{"formula": "LaYInSn", "sg": "Amm2, #38", "xc": "DFT-r2SCAN", "occupation n_5s per In atom": 1.1, "occupied In 5s band centre relative to EF [eV]": -5.46, "occupation n_5p per In atom": 2.2, "occupied In 5p band centre relative to EF [eV]": -1.80, "occupation n_5s per Sn atom": 1.3, "occupied Sn 5s band centre relative to EF [eV]": -7.45}
{"formula": "Er(ClO4)3·H2O", "sg": "P-1, #2", "xc": "DFT-r2SCAN", "occupation n_5d per Er atom": 1.2, "DOS-weighted average of E − E_VBM over occupied Er 5d states [eV]": -5.09, "occupation n_1s per H atom": 0.3, "DOS-weighted average of E − E_VBM over occupied H 1s states [eV]": -6.77, "occupation n_3p per Cl atom": 1.4, "DOS-weighted average of E − E_VBM over occupied Cl 3p states [eV]": -7.35}
{"formula": "AcCuGa6", "sg": "P4/mmm, #123", "xc": "DFT-r2SCAN", "occupation n_4s per Ga atom": 1.0, "occupied Ga 4s band centre relative to EF [eV]": -6.84, "occupation n_4p per Ga atom": 2.1, "occupied Ga 4p band centre relative to EF [eV]": -3.82}
{"formula": "Y5AuTe4", "sg": "I4/m, #87", "xc": "r2SCAN+rVV10", "occupation n_4d per Y atom": 2.2, "occupied Y 4d band centre relative to EF [eV]": -2.80, "occupation n_5d per Au atom": 9.5, "occupied Au 5d band centre relative to EF [eV]": -5.08, "occupation n_5s per Te atom": 1.6, "occupied Te 5s band centre relative to EF [eV]": -12.54}
{"formula": "C13H9CoN5O5", "sg": "C2/c, #15", "xc": "r2SCAN+rVV10", "occupation n_3d per Co atom": 7.2, "DOS-weighted average of E − E_VBM over occupied Co 3d states [eV]": -1.83, "occupation n_2p per C atom": 2.6, "DOS-weighted average of E − E_VBM over occupied C 2p states [eV]": -5.95, "occupation n_2p per O atom": 4.6, "DOS-weighted average of E − E_VBM over occupied O 2p states [eV]": -4.56}
{"formula": "CuC4N10H10Br2", "sg": "P-1, #2", "xc": "r2SCAN+rVV10", "occupation n_3d per Cu atom": 9.4, "DOS-weighted average of E − E_VBM over occupied Cu 3d states [eV]": -2.23, "occupation n_2p per C atom": 2.6, "DOS-weighted average of E − E_VBM over occupied C 2p states [eV]": -5.93, "occupation n_2p per N atom": 3.4, "DOS-weighted average of E − E_VBM over occupied N 2p states [eV]": -5.45}
{"formula": "Sr12Ag6Al", "sg": "Im-3, #204", "xc": "DFT-r2SCAN", "occupation n_4d per Ag atom": 9.9, "occupied Ag 4d band centre relative to EF [eV]": -5.07, "occupation n_3p per Al atom": 3.6, "occupied Al 3p band centre relative to EF [eV]": -0.74}
{"formula": "HfZr3N", "sg": "Pm-3m, #221", "xc": "DFT-r2SCAN", "occupation n_5d per Hf atom": 2.9, "occupied Hf 5d band centre relative to EF [eV]": -1.11, "occupation n_4d per Zr atom": 2.9, "occupied Zr 4d band centre relative to EF [eV]": -1.77, "occupation n_2p per N atom": 4.1, "occupied N 2p band centre relative to EF [eV]": -4.44}